DFT results

PBE0-D3(BJ) gives the gas-phase reaction GeMe2(NMe2)2 → GeMe(NMe2)2 + Me a R(Ge-C_LG) in the reactant, LG = leaving group of 1.948 Å, a cumulative Wiberg-Mayer bond order of the leaving ligand to the remaining fragment of 0.87, a compliance-based force constant of the bond that breaks of 255 N/m, a q_Bader(LG), reactant (LG = leaving group) of -0.39 e and an electronic dissociation energy with fragments kept at their geometries in the reactant of 368 kJ/mol. PBE0-D3(BJ) predicts that the gas-phase reaction Ge(iPr)Cl3 → GeCl3 + iPr has a R(Ge-C_LG) in the reactant, LG = leaving group of 1.946 Å, a cumulative Wiberg-Mayer bond order of the leaving ligand to the remaining fragment of 0.84, a compliance-based force constant of the bond that breaks of 241 N/m, a q_Bader(LG), reactant (LG = leaving group) of -0.18 e and an electronic dissociation energy with fragments kept at their geometries in the reactant of 335 kJ/mol. PBE0-D3(BJ) gives the gas-phase reaction GeMe(OMe)3 → Ge(OMe)3 + Me a R(Ge-C_LG) in the reactant, LG = leaving group of 1.914 Å, a cumulative Wiberg-Mayer bond order of the leaving ligand to the remaining fragment of 0.90, a compliance-based force constant of the bond that breaks of 289 N/m, a q_Bader(LG), reactant (LG = leaving group) of -0.31 e and an electronic dissociation energy with fragments kept at their geometries in the reactant of 390 kJ/mol. PBE0-D3(BJ) gives the gas-phase reaction GeMe3(iPr) → GeMe3 + iPr a R(Ge-C_LG) in the reactant, LG = leaving group of 1.971 Å, a cumulative Wiberg-Mayer bond order of the leaving ligand to the remaining fragment of 0.86, a compliance-based force constant of the bond that breaks of 240 N/m, a q_Bader(LG), reactant (LG = leaving group) of -0.38 e and an electronic dissociation energy with fragments kept at their geometries in the reactant of 342 kJ/mol.